{"compound": "VP4", "space_group": "C2/m", "method": "r²SCAN", "mean atomic volume [A^3/atom]": 16}